First-principles data

When Rb4CaCdSn2 in C2/m, monoclinic is calculated with PBEsol, the formation energy is -0.17 eV/atom.